Simulation summary

formula  case  theory  remark  ⟨d(OH–cation)⟩ for OH shared by 5 cations (lower-vacuum-level surface) [angstrom]  average net Bader charge of OH with 5 cation neighbors at the lower-vacuum-level surface [e]
unsupported (100) nanosheet of 8 cation layers taken from cubic rock-salt MgO (Fm-3m)  2×2 cell, with 2 HCl taken up on each face per 35 Å² cell  r2SCAN+rVV10  not checked against measurements; sensitive to the arrangement of H  2.20  -0.93